Simulation summary

antiferroelectric KCN; optB88-vdW; calculated smallest direct gap 5.382 eV